DFT results

| Formula | Case | Method | Zn-C distance (forming bond) [Å] | Zn-C Mayer bond order (forming bond) |
|---|---|---|---|---|
| the transition state of the gas-phase ligand exchange Si(CH2CH3)(CH3)3 + Zn(C2H5)2 → Si(CH2CH3)2(CH3)2 + Zn(C2H5)(CH3) | singlet path | ωB97X-D3(BJ) | 2.09 | 0.66 |